DFT results

When an O atom (bonded to 2 In and 1 Zn; 3.94 Å from the defect) at an O vacancy holding one H (charge -1; as H on metal; the missing O was bonded to 2 In, 1 Ga and 1 Zn; nearest metals Zn at 2.1 Å, Ga at 2.2 Å, In at 2.6 Å, Ga at 3.2 Å and In at 3.2 Å) in amorphous InGaZnO4 of low density (4.75 g/cm³) is calculated with DFT-r2SCAN (remark: such values missed their lab check; a learned potential made the glass; it may ionize in a larger cell; metals trap two of the electrons, and in HSE06 such forms are almost never as stable as charge +1; includes a lasting rearrangement of the glass), the oxygen-17 quadrupolar coupling C_Q is 4.86 MHz and the electric field gradient asymmetry parameter is 0.28.
When a C atom (in a molecule with no bond to the surface; bonded to H and 2 N; C-N 1.32 to 1.36 Å) of intact adsorbed 1,2,4-triazole on amorphous SiO₂ surface at a coverage of 4.1 OH per nm² (θ = 0.69 nm⁻²) is calculated with r2SCAN+rVV10 (remark: one small patch, and a learned potential made the glass; the surface is metastable, as it has a lower form), the d(C–H) is 1.08 angstrom and the z − z(top heavy atom of the adsorbate-free surface) is -0.4 angstrom.